| Crystal | System | Functional | Remark | Result |
|---|---|---|---|---|
| a-HfO₂ slab with 6.7 surface OH per nm² | reaction [C4H9O3P]H* + Hf(OtBu)4 → [C4H9O3P]Hf(OtBu)3* + tBuOH (Hf(OtBu)4 = tetrakis(tert-butoxo)hafnium) at a full inhibitor layer of butylphosphonic acid (bound by BuPO3H2 + OH* → PC4H10O3* + H2O; 3.3 per nm²), less one molecule per cell,, supercell area of 1.19 nm² | r2SCAN+rVV10 | one patch of a glass that a learned potential made | transition-state H-O distance of the reacting pairs, shorter of the two 1.08 Å; d_long(H-O) of the reacting pairs at the TS 1.37 Å; transition-state Hf-O distance of the reacting pairs, shorter of the two 2.09 Å; d_long(Hf-O) of the reacting pairs at the TS 2.83 Å |
| bare Cu(111) | reaction [C4H9N]H* + RuO4 → [C4H9N]ORuO2(OH)* at a full inhibitor layer of butylamine (bound by BuNH2 → C4H10N* + ½ H2; 6.1 per nm²), 1.48 nm² cell | r2SCAN+rVV10 | an unconfirmed saddle | TS bond length of the reacting H–O pair 1.10 Å; TS bond length of the reacting C–O pair 2.26 Å; TS bond length of the reacting C–H pair 1.49 Å |
| NH₂/NH-terminated amorphous Si₃N₄ (4.3 NH₂/nm², 4.3 NH/nm²) | reaction N-H* + Hf(MeCp)2Me(OMe) → N-Hf(MeCp)2Me* + MeOH (Hf(MeCp)2Me(OMe) = methoxo(methyl)bis(methylcyclopentadienyl)hafnium) at a full inhibitor layer of acetylacetone (enol) (bound by Hacac + NH2* → C5H7O2* + NH3; 3.4 per nm²), less one molecule per cell,, supercell area of 1.16 nm² | r2SCAN+rVV10 | a spectator ligand has slipped on or left its metal; one patch of a glass that a learned potential made; the slab has a lower form | TS bond length of the reacting H–O pair 0.97 Å; TS bond length of the reacting Hf–N pair 2.32 Å; TS bond length of the reacting N–H pair 2.21 Å; TS bond length of the reacting Hf–O pair 2.27 Å |
| a-SiO₂ slab with 4.1 surface OH per nm² | reaction O-H* + Ru(acac)2(CO)2 → O-Ru(acac)(CO)2* + Hacac (Ru(acac)2(CO)2 = bis(acetylacetonato)dicarbonylruthenium) at a full inhibitor layer of bis(dimethylamino)dimethylsilane (bound by SiMe2(NMe2)2 + H* → SiC4H12N* + C2H7N; 2.1 per nm²), supercell area of 1.45 nm² | r2SCAN+rVV10 | a structure isn't fully relaxed; one patch of a glass that a learned potential made; the slab has a lower form | transition-state H-O distance of the reacting pairs, shorter of the two 1.19 Å; d_long(H-O) of the reacting pairs at the TS 1.25 Å; shortest reacting Ru–O bond distance in the transition-state structure, of 3 2.11 Å; longest of 3 reacting Ru–O distances in the TS geometry 3.49 Å |
| wurtzite CoO(0001) with 5.7 bridging OH per nm² (a model of cobalt's native oxide) | reaction Ru(EtCp)2 → C14H17Ru* + H* (by C-H scission, and then H2O leaves to the gas; Ru(EtCp)2 = bis(ethylcyclopentadienyl)ruthenium) at a full inhibitor layer of acetylacetone (enol) (bound by Hacac + OH* → C5H7O2* + H2O; 2.8 per nm²), less one molecule per cell,, 1.40 nm² cell | r2SCAN+rVV10 | an unconfirmed saddle | TS bond length of the reacting H–O pair 1.22 Å; TS bond length of the reacting C–Co pair 2.26 Å; TS bond length of the reacting C–H pair 1.42 Å; TS bond length of the reacting O–Co pair 2.97 Å |
| a-Al₂O₃ slab with 7.2 surface OH per nm² | reaction O-H* + AlMe2(OiPr) → O-AlMe2* + iPrOH (AlMe2(OiPr) = isopropoxodimethylaluminium) at a full inhibitor layer of acetylacetone (enol) (bound by Hacac + OH* → C5H7O2* + H2O; 3.6 per nm²), supercell area of 1.11 nm² | r2SCAN+rVV10 | one patch of a glass that a learned potential made; the slab has a lower form | transition-state H-O distance of the reacting pairs, shorter of the two 1.20 Å; d_long(H-O) of the reacting pairs at the TS 1.31 Å; shortest reacting Al–O bond distance in the transition-state structure, of 3 1.81 Å; longest of 3 reacting Al–O distances in the TS geometry 3.19 Å |
| clean ruthenium (0001) surface | reaction [C4H8S]H* + RuO4 → [C4H8S]ORuO2(OH)* at a full inhibitor layer of butanethiol (bound by BuSH → C4H9S* + ½ H2; 5.7 per nm²), supercell area of 1.57 nm² | r2SCAN+rVV10 | - | TS bond length of the reacting H–O pair 1.01 Å; TS bond length of the reacting C–O pair 2.40 Å; TS bond length of the reacting C–H pair 1.75 Å |
| Cu2O(100) with 5.6 bridging OH per nm² (a model of copper's native oxide) | reaction Ru(EtCp)2 → C14H17Ru* + H* (by C-H scission, and then H2O leaves to the gas; Ru(EtCp)2 = bis(ethylcyclopentadienyl)ruthenium) at a full inhibitor layer of (dimethylamino)trimethylsilane (bound by SiMe3(NMe2) + H* → SiC3H9* + C2H7N; 2.8 per nm²), 1.43 nm² cell | r2SCAN+rVV10 | a surface atom is drawn up, over an unknown barrier; an unconfirmed saddle | TS bond length of the reacting H–O pair 1.46 Å; TS bond length of the reacting C–Cu pair 1.96 Å; TS bond length of the reacting C–H pair 1.30 Å; TS bond length of the reacting O–Cu pair 2.52 Å |